r2SCAN+rVV10 gives trigonal BiClPo (No. 156) an average Bader volume of Bi of 27.4 Å^3, an average Bader volume of Po of 41.7 Å^3 and an average Bader volume of Cl of 31.5 Å^3.

r2SCAN+rVV10 gives the Mössbauer hyperfine parameters of 193Ir in hexagonal Ba$_4$CuIr$_2$Zn (No. 187) a mean IS (vs. metallic Ir) of 1.64 mm/s.

r2SCAN predicts that orthorhombic Cu$_5$Pd$_6$Zr (No. 65) has a Re(ε) at 633 nm of -2.2 and an imaginary part of the dielectric constant at a wavelength of 633 nm of 26.

r2SCAN predicts that tetragonal BPt$_3$Sm (No. 99) has a density of states at the Fermi energy of 0.13 per eV per atom.

r2SCAN+rVV10 predicts that monoclinic Cs$_2$O$_3$Ra$_2$ (No. 14) has a formation energy from the elements of -1.95 eV atom⁻¹.

r2SCAN+rVV10 shifted to the HSE06 gap gives hexagonal BaOTeZn (No. 186) a refractive index extrapolated to infinite wavelength of 2.38, an ion-clamped dielectric constant of 5.67, an index of refraction at 589 nm of 2.55, an optical birefringence (λ → ∞) of 0.290, a birefringence value (Δn) at λ = 589 nm of 0.410 and a constringence of 9.3.

r2SCAN predicts that SrLaNi2Ge4 (Amm2) has an abs(C$_Q$) for La of 19.9 MHz and a highest-frequency La NQR line of 3.94 MHz.

r2SCAN predicts that orthorhombic B$_4$MoTi$_3$W$_2$ (No. 38) has a CIELAB lightness L* of 78, an a* of -1, a CIE b* of 3 and a CIELAB chroma C* of 3.

r2SCAN predicts that TlCuHfS3 (Cmcm) has an energy spacing of the two uppermost valence bands of 0.23 eV.

r2SCAN shifted to the HSE06 gap predicts that KNa4H5 (C2/m) has a direct absorption edge (α = 1 μm⁻¹) of 4.64 eV, a computed absorption threshold measured from the band-gap energy of 0.14 eV, a direct absorption edge (α = 10 μm⁻¹) of 5.16 eV, an absorption coefficient at 589 nm from direct transitions of 0.00 per μm and a theoretical maximum power conversion efficiency of a 0.5 μm thick solar cell from direct absorption of 0.0 %.

r2SCAN predicts that Sc2MgIr4Al (P4/mmm) has a Re(ε) at 633 nm of -7.2 and an imaginary part of the dielectric constant at a wavelength of 633 nm of 22.

r2SCAN+rVV10 gives Sr3Ga2Sb4 (C2/c) an average Bader volume of Sr of 21.5 Å^3, an average Bader volume of Ga of 20.2 Å^3 and an average Bader volume of Sb of 46.4 Å^3.